Simulation summary

Co$_{2}$NiCu$_{2}$ (110) surface (space group I4mm), 6.9 Å thick by HISS -> theoretical electronic band gap 0.0 eV
Cs$_{2}$Hg$_{3}$Ge$_{2}$S$_{8}$ (space group P$\bar{1}$) by DFT-LDA -> theoretical electronic band gap 1.6 eV
Pd$_{6}$CuZn$_{2}$ (100) surface (space group Fmmm), 8.0 Å thick by HSE06 hybrid DFT -> theoretical electronic band gap 0.0 eV
RuNiCu (010) surface (space group Imm2), 7.2 Å thick by DFT (PBEsol) -> theoretical electronic band gap 0.0 eV